First-principles data

## Sc2Ge2Se5, sheet, -1% biaxial strain in its plane
PET-OMAD-S (machine-learned potential) results
ΔE vs. the undeformed cell: 1.342 meV per atom
average in-plane stress σ_2D (+ tensile, − compressive): -1.506 N/m

## Ga2AsSb in P3m1, +1% biaxial strain in the (0001) plane
r2SCANh results
remark: doubtful: it includes the strain energy of another functional's geometry
ΔE vs. the undeformed cell: 7.736 meV per atom

## BiSbTe3 in R-3m, No. 166, +3% uniaxial strain along [1-100], other dimensions held
PBE+D3(BJ) results
ΔE vs. the undeformed cell: 6.694 meV per atom
longitudinal stress in uniaxial tension (+) or compression (−): 2.133 GPa

## BaYAgCuO5 in P4mm, No. 99, -1% biaxial strain in the (001) plane
PET-OMat-S (machine-learned potential) results
ΔE vs. the undeformed cell: 2.080 meV per atom
⟨σ_∥⟩ (tension positive): -2.350 GPa

## Al6N5P in Cm, No. 8, -1% biaxial strain in the (001) plane
MACE-MPA-0 (machine-learned potential) results
ΔE vs. the undeformed cell: 2.014 meV per atom
⟨σ_∥⟩ (tension positive): -2.725 GPa

## HfSi3O8 in P2, No. 3, -0.75% biaxial strain in the (001) plane
PET-OMat-S (machine-learned potential) results
ΔE vs. the undeformed cell: 1.668 meV per atom
⟨σ_∥⟩ (tension positive): -3.976 GPa

## Sn3SeTe2 in P-3m1, No. 164, -0.75% biaxial strain in the (0001) plane
PET-OMAD-S (machine-learned potential) results
ΔE vs. the undeformed cell: 0.487 meV per atom
⟨σ_∥⟩ (tension positive): -0.357 GPa

## ordered YSc0.5Al0.5N2 in R3m, No. 160, +1.5% shear strain between [1-100] and [11-20]
PET-MAD-S 1.6 (machine-learned potential) results
ΔE vs. the undeformed cell: 0.753 meV per atom
shear stress: 1.373 GPa

## GaSbSe2Te, two-dimensional (2D) nanosheet, +3% biaxial strain in its plane
PET-MAD-S 1.6 (machine-learned potential) results
ΔE vs. the undeformed cell: 13.67 meV per atom
average in-plane stress σ_2D (+ tensile, − compressive): 2.605 N/m

## ordered AlP0.5Sb0.5 in P-4m2, No. 115, +1.2% shear strain between [110] and [001]
PET-OMAD-S (machine-learned potential) results
ΔE vs. the undeformed cell: 0.451 meV per atom
shear stress: 0.499 GPa

## CdCuAl4O8 in F-43m, +2% biaxial strain in the (001) plane, other dimensions held
SevenNet-0 (machine-learned potential) results
ΔE vs. the undeformed cell: 9.226 meV per atom
⟨σ_∥⟩ (tension positive): 6.845 GPa

## intermetallic CoNi3Al4 in Im-3m, No. 229, -0.5% biaxial strain in the (001) plane
MEAM (force field) results
ΔE vs. the undeformed cell: -0.157 meV per atom
⟨σ_∥⟩ (tension positive): 0.398 GPa

## ordered Ba0.75Sr0.25SnO3 in Pmm2, No. 25, +2.4% uniaxial strain along [100]
rigid-ion Morse (force field) results
remark: doubtful
ΔE vs. the undeformed cell: 5.590 meV per atom
longitudinal stress in uniaxial tension (+) or compression (−): 5.318 GPa

## Si2CN4 in Aea2, No. 41, +1.2% biaxial strain in the (001) plane
PBEsol results
ΔE vs. the undeformed cell: 4.398 meV per atom
⟨σ_∥⟩ (tension positive): 4.824 GPa

## 2H-tungsten(IV) selenide, -0.8% biaxial strain in the (0001) plane
PBE+D3(BJ) results
ΔE vs. the undeformed cell: 1.952 meV per atom
⟨σ_∥⟩ (tension positive): -1.925 GPa

## Al12Sb3PAs8 in Cm, No. 8, +1% biaxial strain in the (001) plane
PET-OMAD-S (machine-learned potential) results
ΔE vs. the undeformed cell: 1.675 meV per atom
⟨σ_∥⟩ (tension positive): 1.097 GPa